According to binary-encounter-Bethe (BEB) theory on G0W0 levels//ωB97X-D3(BJ), gaseous InCl(NEt2) (name: chloro(diethylamido)indium) (remark: not checked against measurements) has a total electron-impact ionization cross section at 10 eV of 0.386 Å², a total electron-impact ionization cross section at 12 eV of 1.65 Å², a total electron-impact ionization cross section at 15 eV of 4.24 Å², a total electron-impact ionization cross section at 20 eV of 9.14 Å², a total electron-impact ionization cross section at 30 eV of 16.0 Å² and a total electron-impact ionization cross section at 50 eV of 21.5 Å².
According to harmonic transition-state theory on rev-vdW-DF2, the reaction AlClI2* → AlI2* + Cl* on Al/Cu-terminated θ-CuAl2(101) (remark: this method missed its lab check on barriers) has a log10 of the forward rate constant in s⁻¹ (200 °C) of 10.6, a log10 of the forward rate constant in s⁻¹ (300 °C) of 10.9, a log10 of the forward rate constant in s⁻¹ (400 °C) of 11.1, a log10 of the backward rate constant in s⁻¹ (300 °C, per site at unit coverages) of 12.0 and a log10 of the reaction probability per collision from the gas (300 °C) of 0.0.
At the HSE06 level, W substituting for Hf in hafnium dioxide (HfO2) (#29) (charge -3, spin 1/2, about C1 symmetry, nucleus: O with 3 Hf at 2.03 to 2.15 Å, 3.11 Å from the atom with the most spin) (remark: the electron may be partly the host's own) shows an isotropic ¹⁷O hyperfine coupling a of -14.1 MHz, an axial ¹⁷O hyperfine coupling b (A∥ = a + 2b) of -3.34 MHz, a quadrupole coupling eQVzz/h of ¹⁷O of 1.94 MHz, a field-gradient asymmetry η of 0.55, a net spin on the atom (in its Voronoi cell) of 0.030 electrons and a net s spin on the atom (in its PAW sphere) of 0.002 electrons.
According to binary-encounter-Bethe (BEB) theory on G0W0 levels//ωB97X-D3(BJ), gaseous AsH2(NCO) (name: (isocyanato)arsine) (remark: not checked against measurements) has an electron energy at the peak of the ionization cross section of 77 eV.
At the HSE06 at r2SCAN's lattice level, O on N's site next to O on N's site in BN (F-43m) (charge 0, Cs symmetry, atom: the defect's O with the shorter distance to its nearest B, with 3 B as neighbours) shows a single-atom (Einstein) wavenumber (stiffest axis, with all other atoms held) of 865 cm-1.
According to r²SCAN, Cl transport along the Σ9 (221) symmetric [1-10]-tilt grain boundary in face-centered cubic Cu (remark: this method missed its lab check) has an activation energy including any defect formation (along [1-10]) of 0.64 eV and an activation energy including any defect formation (along [11-4]) of 0.72 eV.
According to optB88-vdW//rev-vdW-DF2, the reaction Zr(CH3CH(CH2)CH3)F3* + H* → ZrF3* + CH3CH(CH3)CH3* on Al-terminated D023-ZrAl3(110) (remark: the same calculation in rev-vdW-DF2 missed its lab check) has an activation barrier from the separately adsorbed reactants of 1.37 eV.
According to HSE06 at r2SCAN's lattice, O on N's site next to O on N's site in wurtzite AlN (P63mc) (charge 0, C1 symmetry, atom: the defect's O with the shorter distance to its nearest Al, with 3 Al as neighbours) has a single-atom (Einstein) wavenumber (stiffest axis, with all other atoms held) of 619 cm-1.
At the PBE0-D3(BJ) level, gaseous CrCp2 (remark: a ground state's spin is unsure) shows a dipole moment of 0.40 D.
According to HSE06 on r2SCAN geometries, an O atom (bonded to 4 In and 1 Zn; to 3 In and 1 Zn without the defect; 3.55 Å from the defect) at an O vacancy (charge +2; the missing O was bonded to 2 In and 2 Zn; nearest metals In at 2.3 Å, In at 2.6 Å, Zn at 2.7 Å, Zn at 3.0 Å and Zn at 3.1 Å) in amorphous 2:1:3 indium-gallium-zinc oxide (remark: such values missed their lab check; a learned potential made the glass) has a quadrupole coupling C_Q of ¹⁷O of 1.87 MHz.
According to r2SCAN+rVV10 on rescaled r2SCAN geometries, Ar trapped at a vacancy of Si in cobalt disilicide (CoSi2) (#225) (Ar with 4 Co and 6 Si neighbors) (remark: not checked against measurements) has a binding energy of interstitial Ar to the vacancy (positive if they attract, without zero-point energy) of 2.20 eV and a binding energy of interstitial Ar to the vacancy (positive if they attract, with zero-point energy from r2SCAN) of 2.20 eV.
According to RPBE, an individual Sn atom on the (100) surface of Pd (remark: the same calculation in r2SCAN+rVV10 missed its lab check on metal adatoms; the slab's magnetism may be an artefact) has an adsorption energy from the free atom (negative if bound) of -4.646 eV.
At the rev-vdW-DF2 level, *MoO(OH)Br2 → *MoO2Br2 + *H on Mo5Si3(110) (Si-terminated) (remark: this method missed its lab check; the barrier may be too low, as DFT didn't follow the whole path) shows an activation barrier from the adsorbed reactant of 1.32 eV.
At the r²SCAN level, a Ga atom (bonded to 4 O; to 5 O without the defect; 1.73 Å from the defect) at an O vacancy (charge 0; the missing O was bonded to 3 Ga; nearest metals Ga at 1.6 Å, Ga at 1.7 Å, Ga at 1.8 Å, Ga at 3.2 Å and Ga at 3.4 Å) in am-Ga2O3 (remark: such values missed their lab check; a learned potential made the glass) shows a quadrupole coupling C_Q of ⁷¹Ga of 12.6 MHz and a field-gradient asymmetry η of 0.67.
At the collision-limit rate theory on r2SCAN-D4//ωB97X-D3(BJ) level, the gas-phase ligand exchange Al(C2H5)2F + Zn(C2H5)2 → Al(C2H5)3 + Zn(C2H5)F (remark: not checked against measurements; no saddle was found, and the real rate may be far lower) shows a log10 of an upper bound on the rate constant in cm³ molecule⁻¹ s⁻¹ (100 °C, high-pressure limit) of -22.3, a log10 of an upper bound on the rate constant in cm³ molecule⁻¹ s⁻¹ (200 °C, high-pressure limit) of -19.7, a log10 of an upper bound on the rate constant in cm³ molecule⁻¹ s⁻¹ (300 °C, high-pressure limit) of -18.0 and a log10 of an upper bound on the rate constant in cm³ molecule⁻¹ s⁻¹ (400 °C, high-pressure limit) of -16.8.
According to r2SCAN+rVV10, a short-circuited Ru(0001)/Hf0.5Zr0.5O2(111)/Ru(0001) capacitor with a polar Pca2_1 film (6 cation planes thick, ordered alloy, hcp Ru strained to fit the film, abrupt single-domain model, polarization counted from cubic fluorite, with Al in place of the metal of the electrode's first plane at its top interface, at the bottom electrode) (remark: this method missed its lab check; includes any change in the interface's bonding) has a change in the electron barrier on polarization switching (pointing away from the electrode minus toward it) of -0.31 eV and an effective screening length of -0.038 Å.
At the r²SCAN level, cleavage on the (110) plane of zinc telluride (ZnTe) (#216) (cleaved between atomic layers 2.16 Å apart, each surface terminated by both Zn and Te) shows a traction (at a rigid opening of 1.4 Å) of 4.66 GPa, a traction (at a rigid opening of 1.9 Å) of 2.41 GPa, a traction (at a rigid opening of 2.6 Å) of 0.90 GPa and a traction (at a rigid opening of 3.6 Å) of 0.16 GPa.
According to TASK on r2SCAN geometries, In2O3 (Ia-3) with Mo on 1.56% of the In sites (4.8×10²⁰ cm⁻³) (periodic array of neutral dopants, site beside 6 O, at the undoped r2SCAN lattice, site symmetry -3, no spin-orbit coupling) (remark: not checked against measurements; another form is close in energy, and other methods may prefer it; dopant states pin the Fermi level, so the carrier count is an estimate) has a band velocity relative to the undoped band's (corrected for the array's band folding, conduction band, at the level that one electron per dopant would reach) of 0.98, a spectral weight kept by the unfolded band (conduction band, at the level that one electron per dopant would reach) of 98 %, a share of the band on Mo (conduction band, at the level that one electron per dopant would reach) of 0.8 % and a share of the band on the replaced atom before doping (conduction band, at the level that one electron per dopant would reach) of 0.9 %.
According to r2SCAN+rVV10 on rescaled r2SCAN geometries, interstitial P (P_i) diffusion in platinum dialuminide (PtAl2) (#225) (at the energy minimum P displaces one Pt atom and sits on its lattice site) (remark: not checked against measurements; the lowest interstitial has a host atom off its site, which may take a high barrier to reach; in the undisturbed crystal it would dissolve less, bind to vacancies much more strongly and perhaps move faster; reaching this path from the most stable site may cost more) has a migration barrier for diffusion in three dimensions (without zero-point energy) of 2.32 eV and a migration barrier for diffusion in three dimensions (with zero-point energy from r2SCAN) of 2.32 eV.
At the r2SCAN+rVV10 + harmonic transition-state theory on rescaled rev-vdW-DF2 geometries and vibrations level, P migration toward the interior of TiSi at its Si/Ti-terminated (210) facet (axes b < c < a, 1.0 P atoms/nm², from its most stable site on the surface to that up to 2.15 Å deep) (remark: not checked against measurements; a lower route may have been missed; the saddle leads to a state with a displaced host atom) shows a log10 of the rate constant in s⁻¹ (200 °C) of -20.7, a log10 of the rate constant in s⁻¹ (300 °C) of -14.9 and a log10 of the rate constant in s⁻¹ (400 °C) of -10.8.
According to ωB97X-D3(BJ), the ligand-exchange pathway from CrO2Cl2 + SiH2Cl2 to CrH(O)2Cl + SiHCl3 in the gas phase (remark: a species has a lower, rearranged form) has a Cr-H distance (new bond in the first product) of 1.55 Å, a Cr-H Mayer bond order (new bond in the first product) of 0.83 and a Hirshfeld charge on the Cr in the first product of 0.69 e.
At the CCSD(T)//ωB97X-D3(BJ) level, the gas-phase electron-impact dissociative ionization e + NbCl5(AsH3) → NbCl4(AsH3)⁺ + Cl + 2e (remark: not checked against measurements) shows a thermochemical threshold energy at 0 K of 10.34 eV.
At the rev-vdW-DF2 level, a layer of F adatoms on Pt(111) (4.2 fluorine atoms per square nanometer) (remark: this method missed its lab check on pure metals) shows a mean adsorption energy per F atom (F taken from gaseous HF minus ½ H2, negative if exothermic) of 0.75 eV.
According to DD-PBE0 on HSE06 geometries, the Se–vacancy complex (Se_As–Vac_Ga) in zinc-blende gallium(III) arsenide (#216) (charge 0, spin 1, about Cs symmetry, nucleus: As with 4 Ga at 2.45 to 2.48 Å, 4.09 Å from the atom with the most spin, mean of 2 alike) (remark: the ground state is unsure; the isotropic part lacks core polarization) has an isotropic ⁷⁵As hyperfine coupling a of 10.8 MHz and an axial ⁷⁵As hyperfine coupling b (A∥ = a + 2b) of 8.14 MHz.
At the rev-vdW-DF2 level, MoO2I2* + Al* -> MoO2I* + AlI* on Mo (111) (remark: this method puts whole depositions too far uphill; a bond is so stretched that an adsorbate may be little more than its pieces; a pose with a barely broken bond is lower) shows a reaction energy (each species adsorbed separately) of 0.55 eV.
At the PBEsol on HSE06 geometries level, La on Zr's site next to N on O's site in monoclinic ZrO2 (P21/c) (charge +1, spin 1/2, on the O site with 3 Zr at a mean 2.09 Å, about C1 symmetry) shows a net spin on all the La atoms of 0.00 electrons, a net spin on all the N atoms of 0.69 electrons, a net spin on all the O atoms of 0.28 electrons and a net spin on all the Zr atoms of 0.02 electrons.
According to rev-vdW-DF2, the band of the Ru-C stretch of CH bonded to two C and Ru (2 modes per cell) at the reacting site after the step N-H* + RuCp2 → N-Ru(C5H5)* + CpH on (0001) face of beta-Si3N4 carrying 6.0 NH2 sites and 6.0 NH sites per nm² (cell area 1.5 nm²) (remark: not checked against measurements; the product may have lower forms; less sure, as it couples to atoms that were held) has an infrared intensity (per cell, field normal to the surface) of 5.5 km/mol.
According to HSE06, the Al_Si defect near the polar-face SiO2/4H-SiC interface (depth 5.9 Å in the 4H-SiC, SiO2 on Si-face (0001), interface 1) (remark: one site in one model; this method missed its lab check) has a transition level above valence band of 4H-SiC (0/-1) of 0.55 eV.
At the HSE06-D3(BJ)//r2SCAN+rVV10 level, the reaction La(SCH3)* + F* + CH3SH(g) → La(SCH3)2* + HF(g) at a top La atom (originally bonded to 9 F) on LaF3 (0001) surface (1.33 nm² surface cell) (remark: not checked against measurements) shows a reaction energy of the ligand's uptake of 0.41 eV.
At the DD-RSH-CAM level, Ta on Al's site in InAl3P4 (P-43m) (an ordered alloy) (remark: spin-orbit coupling matters here, and is left out; less sure for a partly filled d or f shell; a charge may not be stable) shows a transition level above valence band (0/-1) of 2.49 eV and a transition level below conduction band (0/-1) of 0.06 eV.
At the PBEsol ΔSCF on r2SCAN+rVV10 geometries level, a C atom (in C8H20HfN2; bonded to 2 H, N and C; one of 4 alike) of the adsorbed product of the step O-H* + O-Hf(NEt2)3* → (O)2Hf(NEt2)2* + HNEt2 (earlier: Hf(NEt2)4 binds at O-H and loses NEt2 as HNEt2) on OH-terminated amorphous SiO2 (4.1 OH nm⁻²) (surface concentration Γ = 0.69 nm⁻²) (remark: not checked against measurements; one small patch, and a learned potential made the glass; the surface is metastable, as it has a lower form; the product may have lower forms) shows a core-level C 1s binding-energy shift (relative to C bonded to 2 H, N and C in gaseous Hf(NEt2)4, a mean over 8 such atoms) of -0.13 eV.
According to HSE06+D3(BJ), an O vacancy near the interface of a-HfO2 on ML WS2 (site in the amorphous HfO2 film, 6.1 Å off interface 2, CN = 3 (Hf)) (remark: one site in one model) has a net spin moment (charge state 0) of 0.00 μB and a shortest distance across the vacancy, Hf-Hf (charge state 0) of 3.32 Å.